DFT results

Q: What does r2SCAN+rVV10 give for CaHfSb2 (R-3m)?
A: The states at Fermi level with spin-orbit coupling is 0.18 per eV per atom.

Q: What does r²SCAN give for Y3PtSe2 (Fddd)?
A: The states at Fermi level with spin-orbit coupling is 0.44 per eV per atom.

Task: estimate the r²SCAN result for Zr10RhSnSb4 (I422).
Answer: states at Fermi level with spin-orbit coupling 0.71 per eV per atom

Task: estimate the r²SCAN result for IrNi2Mg8 (C2/m, #12).
Answer: states at Fermi level with spin-orbit coupling 0.38 per eV per atom and cohesive energy with spin-orbit coupling 2.77 eV/atom

Q: What does r²SCAN give for Pt2InSn2 (P63/mmc)?
A: The states at Fermi level with spin-orbit coupling is 0.34 per eV per atom.

Q: What does r²SCAN give for Sc6ZnTe2 (P-62m)?
A: The states at Fermi level with spin-orbit coupling is 0.98 per eV per atom.

Q: What does r2SCAN+rVV10 give for V2ZrTe6 (C2/m, #12)?
A: The states at Fermi level with spin-orbit coupling is 0.52 per eV per atom.

Task: estimate the r²SCAN result for GaTi10Sb6 (P-31m, #162).
Answer: states at Fermi level with spin-orbit coupling 0.66 per eV per atom

Q: What does r²SCAN give for Sn2Ag3Mg2 (Immm, #71)?
A: The states at Fermi level with spin-orbit coupling is 0.31 per eV per atom.

Q: What does r²SCAN give for Ta4Ti2C3Sb3 (C2/c, #15)?
A: The states at Fermi level with spin-orbit coupling is 0.27 per eV per atom.

Task: estimate the r²SCAN result for Hf2Ag (I4/mmm).
Answer: states at Fermi level with spin-orbit coupling 0.37 per eV per atom

Task: estimate the r2SCAN+rVV10 result for SnIn4AgSe8 (R3m, #160).
Answer: states at Fermi level with spin-orbit coupling 0.18 per eV per atom

Task: estimate the r²SCAN result for Pu2C2Cl (C2/c, #15).
Answer: states at Fermi level with spin-orbit coupling 0.82 per eV per atom

Task: estimate the r2SCAN+rVV10 result for MnNbTe4 (P2/m).
Answer: states at Fermi level with spin-orbit coupling 0.38 per eV per atom

Q: What does r²SCAN give for Cu4PtLa2Ge3 (P-4m2, #115)?
A: The states at Fermi level with spin-orbit coupling is 0.41 per eV per atom.

Task: estimate the r2SCAN+rVV10 result for ScZrSb2 (I41/amd).
Answer: states at Fermi level with spin-orbit coupling 0.48 per eV per atom

Task: estimate the r²SCAN result for PbNi6Y12 (Im-3, #204).
Answer: states at Fermi level with spin-orbit coupling 0.84 per eV per atom

Q: What does r2SCAN+rVV10 give for CsEuMgTe3 (Cmcm)?
A: The states at Fermi level with spin-orbit coupling is 0.55 per eV per atom.

Q: What does r²SCAN give for PtNi3Si2 (P4mm, #99)?
A: The states at Fermi level with spin-orbit coupling is 0.17 per eV per atom and the cohesive energy with spin-orbit coupling is 5.24 eV/atom.

Q: What does r²SCAN give for PtRhW2 (Cmmm, #65)?
A: The states at Fermi level with spin-orbit coupling is 0.59 per eV per atom and the cohesive energy with spin-orbit coupling is 6.56 eV/atom.

Q: What does r²SCAN give for W2NbTa (P4/mmm, #123)?
A: The states at Fermi level with spin-orbit coupling is 0.71 per eV per atom and the cohesive energy with spin-orbit coupling is 7.33 eV/atom.

Task: estimate the r²SCAN result for V3Ta2Si (P6_3/mmc, #194).
Answer: states at Fermi level with spin-orbit coupling 0.93 per eV per atom and cohesive energy with spin-orbit coupling 5.97 eV/atom

Task: estimate the r²SCAN result for La3Au4Ga7 (C2/m).
Answer: states at Fermi level with spin-orbit coupling 0.36 per eV per atom

Task: estimate the r²SCAN result for Np3Tl4RbO12 (Im-3m, #229).
Answer: states at Fermi level with spin-orbit coupling 0.73 per eV per atom